Calculated properties

| crystal | space group | functional | result |
|---|---|---|---|
| C12H9Ag3As2N2O12 | P-1, #2 | r2SCAN+rVV10 | E_exfol 15.4 meV Å⁻²; energy cost per atom of exfoliating a layer 10 meV/atom; monolayer ionization energy 5.18 eV; E_vac − E_CBM (monolayer) 4.17 eV |
| chromium trichloride | R-3, #148 | r2SCAN+U+rVV10 | E_exfol 13.0 meV Å⁻²; energy cost per atom of exfoliating a layer 50 meV/atom; monolayer ionization energy 7.72 eV; E_vac − E_CBM (monolayer) 4.90 eV |
| ScSe2S | Cmcm, #63 | r2SCAN+rVV10 | E_exfol 25.1 meV Å⁻²; energy cost per atom of exfoliating a layer 44 meV/atom; monolayer density of states at the Fermi level 0.14 per eV per atom; monolayer work function 5.12 eV; monolayer thickness excluding van der Waals radii 7.89 Å |
| TlSb3F18 | P-3, #147 | r2SCAN+rVV10 | E_exfol 14.9 meV Å⁻²; energy cost per atom of exfoliating a layer 25 meV/atom; monolayer ionization energy 11.16 eV |